DFT results

## amorphous Ga-Zn oxide (Ga:Zn = 1:1), O atom (neighbours Ga at 1.85 Å (which has 4 O), Ga at 1.87 Å (4 O), Zn at 2.00 Å (3 O), Zn at 2.43 Å (4 O); 3.48 Å from the defect) at an O vacancy (charge 0; the missing O was bonded to 2 Ga and 1 Zn; nearest metals Ga at 1.4 Å, Zn at 1.8 Å, Ga at 2.1 Å, Ga at 3.3 Å and Zn at 3.3 Å), 1 eV broadening, energy scale calibrated to ZnO's measured peak
r2SCAN with half a core hole results
remark: not checked against measurements; a learned potential made the glass
peak cross-section of the O K-edge absorption (the only peak): 1.30 Mb